Calculated properties

Q: What does r2SCAN give for ScPd [Pm-3m]?
A: The density is 7.03 g/cm³, the energy above competing phases is -66 meV/atom, the cohesive energy is 4.97 eV/atom and the states at Fermi level is 0.60 per eV per atom.

Task: estimate the r²SCAN+rVV10 result for Cs2SrMgF6 [Pm-3m].
Answer: density 4.58 g/cm³, energy above competing phases 61 meV/atom and cohesive energy 4.65 eV/atom

Q: What does r2SCAN give for EuMg2Au4 [I4/mmm]?
A: The density is 11.70 g/cm³, the energy above competing phases is 6 meV/atom, the cohesive energy is 3.45 eV/atom and the states at Fermi level is 0.38 per eV per atom.

Task: estimate the r2SCAN result for Be3ScN3 [P63/mmc].
Answer: density 3.33 g/cm³, energy above competing phases 87 meV/atom and cohesive energy 5.66 eV/atom

Q: What does r²SCAN+rVV10 give for Ga3Sb2P [Cc]?
A: The density is 5.29 g/cm³ and the cohesive energy is 3.32 eV/atom.

Task: estimate the r2SCAN result for LaPr2BiO4I4 [P4mm].
Answer: density 6.19 g/cm³ and energy above competing phases 1 meV/atom

Task: estimate the r²SCAN+rVV10 result for Sc3Ta3Os8Sn2 [Pm-3m].
Answer: density 15.77 g/cm³, cohesive energy 7.49 eV/atom and states at Fermi level 0.06 per eV per atom

Task: estimate the r2SCAN result for SrAu2O4 [I41/a].
Answer: density 9.21 g/cm³, energy above competing phases -219 meV/atom and cohesive energy 4.07 eV/atom